Formula, System, Theory, Remark, Result
unsupported (0001) nanosheet of 7 cation layers taken from the wurtzite polymorph of ZnO (P6_3mc), "2×2 lateral cell, 2 adsorbed OH⁻ on the positive polar face and 2 H⁺ on the negative one, 1 Mg on Zn sites per 36 Å² in the first cation layer of the positive face", r2SCAN+rVV10, not checked against measurements, solution energy (taking up rock-salt MgO and giving off wurtzite ZnO) -0.037 eV per Mg
"substrate-free HfO2 film with a thickness of 6 cation layers, cut parallel to the (100) plane of the polar Pca21 crystal", "clean 1×2 slab, polar direction c, 1 V_O and 1 substitutional Mg on Hf sites per 51 Å² cell, dopants in cation layer 1 (surface)", PBEsol on r2SCAN+rVV10 geometries, not checked against measurements; the doped film is only metastable, "solution energy of magnesium for host + rock-salt MgO → Mg-doped host + monoclinic HfO2 0.160 eV per Mg; Δ(E_vac,near − E_vac,far) on doping (faces near to and far from the dopants) -0.04 eV"